First-principles data

triclinic NbOF3 (No. 2) | r2SCAN+rVV10 | in-plane electron effective mass 2.7 m_e | electron density-of-states effective mass 9.0 m_e | effective density of states in the conduction band at 300 K 6.8e+20 cm^-3 | energy separation to the next conduction band 0.43 eV | mh* 14 m_e | in-plane hole effective mass m*h,∥ 9.6 m_e
La2Pt6InB (R-3m) | r2SCAN | mean atoms-in-molecules (AIM) basin volume for La 20.6 Å³ | mean atoms-in-molecules (AIM) basin volume for Pt 21.4 Å³ | mean atoms-in-molecules (AIM) basin volume for In 16.5 Å³ | mean atoms-in-molecules (AIM) basin volume for B 5.5 Å³
MgHfPd4Zn2 (P4/mmm) | r2SCAN | first-neighbor distance r(Mg–Pd) 2.70 angstrom | first-neighbor distance r(Pd–Zn) 2.70 angstrom | first-neighbor distance r(Hf–Pd) 2.73 angstrom
tetragonal Sc2BiO (No. 129) | r2SCAN | imaginary part of the dielectric constant due to interband transitions at 3 eV 13 | imaginary part of the dielectric constant due to interband transitions at 5 eV 7.4
tetragonal Nb2MnFe5B2 (No. 127) | r2SCAN | ħω_p 2.73 eV | root mean square (RMS) electron velocity on the Fermi surface 2.16 ×10⁵ m/s | ρλ 16.6 ×10⁻¹⁶ Ω m² | lowest free-carrier plasma energy 2.14 eV | largest principal value of ωp 3.65 eV | product of resistivity and electron mean free path along the most favourable axis 11.4 ×10⁻¹⁶ Ω m²
orthorhombic Mg2Pd8Te (No. 71) | r2SCAN | EFG Vzz (Mg) -0.38 ×10²¹ V/m² | magnesium electric field gradient (EFG) asymmetry parameter 0.29 | Mg quadrupolar coupling magnitude 1.83 MHz | highest Mg NQR frequency 0.539 MHz | EFG Vzz (Te) 10.2 ×10²¹ V/m² | tellurium electric field gradient (EFG) asymmetry parameter 0.89
K2VP2S7 (C2/m) | r2SCAN+rVV10 shifted to the HSE06 gap | RI at 589 nm (vibration direction 19° from a) 2.14 | index of refraction for b-polarized light (589 nm) 2.41 | principal refractive index at 589 nm (axis inclined 39° to c) 2.58
Ca8NiZn2 (C2/m) | r2SCAN | K0 22 GPa
GeSiON2 (P21) | r2SCAN | K0 104 GPa
triclinic C7H9LiO9S (No. 2) | r2SCAN+rVV10 | 1s-projected electron count per H site in the occupied bands 0.4 | DOS-weighted average of E − E_VBM over occupied H 1s states -7.29 eV | 2p-projected electron count per C site in the occupied bands 2.6 | DOS-weighted average of E − E_VBM over occupied C 2p states -5.32 eV | 2p-projected electron count per O site in the occupied bands 4.8 | DOS-weighted average of E − E_VBM over occupied O 2p states -4.45 eV
tetragonal Sr3In2O5F2 (No. 139) | r2SCAN | Bader partial charge averaged over Sr sites 1.64 e | Bader partial charge averaged over In sites 1.96 e | Bader partial charge averaged over O sites -1.42 e | Bader partial charge averaged over F sites -0.87 e
monoclinic GdSiO3(OH) (No. 14) | r2SCAN | H quadrupolar coupling magnitude 0.267 MHz | highest H NQR frequency 0.202 MHz | EFG Vzz (Si) 3.59 ×10²¹ V/m² | silicon electric field gradient (EFG) asymmetry parameter 0.57